DFT results

We ran r2SCAN+U on Cr2O(PO4) (C2/c) and found that its highest phonon frequency is 1173 cm-1, its highest longitudinal phonon frequency at gamma is 1170 cm-1, its mean phonon frequency is 468 cm-1, its Debye temperature of the mean phonon frequency is 899 K, its widest phonon gap is 306 cm-1 and its zero point energy is 87.1 meV/atom.

We ran r2SCAN+rVV10 on YAlSe3 (Pm) and found that its highest phonon frequency is 426 cm-1, its highest longitudinal phonon frequency at gamma is 426 cm-1, its mean phonon frequency is 176 cm-1, its Debye temperature of the mean phonon frequency is 338 K, its widest phonon gap is 67 cm-1 and its zero point energy is 32.8 meV/atom.

When Pb2O3 (Cmcm) is calculated with r2SCAN+rVV10, the highest phonon frequency is 560 cm-1, the highest longitudinal phonon frequency at gamma is 560 cm-1, the mean phonon frequency is 250 cm-1, the Debye temperature of the mean phonon frequency is 480 K, the widest phonon gap is 8 cm-1 and the zero point energy is 46.6 meV/atom.

We ran r2SCAN+rVV10 on thallium thulium sulfide (TlTmS2) (R-3m) and found that its highest phonon frequency is 296 cm-1, its highest longitudinal phonon frequency at gamma is 296 cm-1, its mean phonon frequency is 149 cm-1, its Debye temperature of the mean phonon frequency is 286 K, its widest phonon gap is 41 cm-1 and its zero point energy is 27.7 meV/atom.

When potassium lead protactinium sulfide (K3Pb2PaS6) (C2/m) is calculated with r2SCAN+rVV10, the highest phonon frequency is 324 cm-1, the mean phonon frequency is 149 cm-1, the Debye temperature of the mean phonon frequency is 286 K, the widest phonon gap is 14 cm-1, the zero point energy is 27.7 meV/atom and the isochoric specific heat at 298 K is 0.297 J/(g K).

We ran r²SCAN on VAsO4 (P21/c) and found that its highest phonon frequency is 981 cm-1, its highest longitudinal phonon frequency at gamma is 981 cm-1, its mean phonon frequency is 412 cm-1, its Debye temperature of the mean phonon frequency is 791 K, its widest phonon gap is 100 cm-1 and its zero point energy is 76.6 meV/atom.

We ran r²SCAN on zirconium zinc oxide (Zr4Zn2O) (C2/m) and found that its highest phonon frequency is 441 cm-1, its mean phonon frequency is 187 cm-1, its Debye temperature of the mean phonon frequency is 359 K, its widest phonon gap is 88 cm-1, its zero point energy is 34.8 meV/atom and its isochoric specific heat at 298 K is 0.315 J/(g K).

We ran r2SCAN+U on calcium hafnium vanadium oxide (Ca2HfVO6) (P21/c) and found that its highest phonon frequency is 803 cm-1, its mean phonon frequency is 336 cm-1, its Debye temperature of the mean phonon frequency is 644 K, its widest phonon gap is 98 cm-1, its zero point energy is 62.5 meV/atom and its isochoric specific heat at 298 K is 0.485 J/(g K).

We ran r²SCAN on SrUO4 (strontium monouranate) (R-3m) and found that its highest phonon frequency is 751 cm-1, its highest longitudinal phonon frequency at gamma is 751 cm-1, its mean phonon frequency is 321 cm-1, its Debye temperature of the mean phonon frequency is 616 K, its widest phonon gap is 10 cm-1 and its zero point energy is 59.7 meV/atom.

We ran r²SCAN on gallium titanium oxide (Ga4TiO8) (C2/m) and found that its highest phonon frequency is 813 cm-1, its mean phonon frequency is 393 cm-1, its Debye temperature of the mean phonon frequency is 754 K, its widest phonon gap is 0 cm-1, its zero point energy is 73.1 meV/atom and its isochoric specific heat at 298 K is 0.522 J/(g K).

We ran r2SCAN+rVV10 on FeSe2F2 (Cmmm) (remark: has imaginary modes; may be too low, without LO-TO splitting) and found that its highest phonon frequency is 562 cm-1.

We ran r²SCAN on Pr3UO6Cl3 (P63/m) and found that its highest phonon frequency is 709 cm-1, its mean phonon frequency is 261 cm-1, its Debye temperature of the mean phonon frequency is 501 K, its widest phonon gap is 90 cm-1, its zero point energy is 48.5 meV/atom and its isochoric specific heat at 298 K is 0.320 J/(g K).

When Ti3GeO8 (C222) is calculated with r²SCAN, the highest phonon frequency is 851 cm-1, the highest longitudinal phonon frequency at gamma is 851 cm-1, the mean phonon frequency is 405 cm-1, the Debye temperature of the mean phonon frequency is 777 K, the widest phonon gap is 0 cm-1 and the zero point energy is 75.3 meV/atom.

When Er(SeO3)Cl (Pnma) is calculated with r²SCAN, the highest phonon frequency is 912 cm-1, the highest longitudinal phonon frequency at gamma is 912 cm-1, the mean phonon frequency is 308 cm-1, the Debye temperature of the mean phonon frequency is 591 K, the widest phonon gap is 96 cm-1 and the zero point energy is 57.2 meV/atom.

When zinc nickel fluoride (ZnNi2F6) (P42/mnm) is calculated with r2SCAN+U, the highest phonon frequency is 535 cm-1, the highest longitudinal phonon frequency at gamma is 532 cm-1, the mean phonon frequency is 280 cm-1, the Debye temperature of the mean phonon frequency is 537 K, the widest phonon gap is 0 cm-1 and the zero point energy is 52.1 meV/atom.

We ran r²SCAN on Heusler ScPd2Al (Fm-3m) and found that its highest phonon frequency is 309 cm-1, its mean phonon frequency is 161 cm-1, its Debye temperature of the mean phonon frequency is 308 K, its widest phonon gap is 36 cm-1, its zero point energy is 29.9 meV/atom and its isochoric specific heat at 298 K is 0.330 J/(g K).